As measured, unstrained NbC (Fm-3m) has a zone-centre TO phonon of 17 THz, or 567 cm⁻¹ (zone-centre optical mode, TO and LO not distinguished). At the MEAM (force field) level, rock-salt niobium(IV) carbide (+0.75% biaxial strain in the (001) plane) (remark: without LO-TO splitting) shows a highest optical phonon frequency at Γ of 545 cm-1.
According to optB88-vdW, monoclinic AlB7N6As2 in Pm has a formation energy from the elements of -0.7 eV per atom.